At the r2SCAN+U level, 4H-SrMnO3 (P63/mmc) shows an energy separation to the next valence band of the same spin of 0.17 eV.
At the r²SCAN level, tetragonal Co2MnSi (#123) shows an average Bader charge of Co of -0.39 e, an average Bader charge of Mn of 0.59 e and an average Bader charge of Si of 0.20 e.
According to r2SCAN+rVV10, C20H20S2 (P-1) has a m*_DOS (electrons) of 5.1 mₑ, a 300 K effective density of conduction-band states N_C of 2.9e+20 per cm³, an energy separation to the next conduction band of 0.63 eV, a m_h* of 4.5 mₑ, a hole DOS mass m_dh of 6.9 mₑ and a 300 K effective density of valence-band states N_V of 4.6e+20 per cm³.
According to r²SCAN, BaLa2MnN4 (Cmcm) has a Ba-site V_zz of 12.4 ×10²¹ V/m², a η of the EFG at Ba of 0.17, a Ba quadrupolar coupling constant C_Q (absolute value) of 70.9 MHz, a Ba NQR frequency ν_NQR (highest line) of 35.6 MHz, a La-site V_zz of 4.73 ×10²¹ V/m² and a η of the EFG at La of 0.26.
According to HSE06, Cs3Li2Br5 (Imm2) has a calculated minimum direct band gap of 5.61 eV and a calculated band gap with SOC of 5.53 eV.
At the r²SCAN level, orthorhombic Ag2BiO3 (#34) shows a heat of formation of -0.64 eV atom⁻¹.
At the r²SCAN level, monoclinic Na2NpS3 (#12) shows an average Bader charge of Na of 0.87 e, an average Bader charge of Np of 2.06 e and an average Bader charge of S of -1.26 e.
At the r²SCAN level, trigonal LiCu2Se2 (#164) shows an average Bader charge of Li of 0.90 e, an average Bader charge of Cu of 0.44 e and an average Bader charge of Se of -0.89 e.